Calculated properties

[PBE] trigonal InGaSb2 [#156], under biaxial strain of -3% in the (0001) plane, other dimensions fixed: mean NN distance = 2.696 angstrom, d_min(Sb–first shell) = 2.666 angstrom, longest Sb bond length in the first coordination shell = 2.833 angstrom
[revPBE] SrCaRu2O6 [P4/mmm], at 8 GPa: spin polarisation of the electronic states near the Fermi level = 4.87 %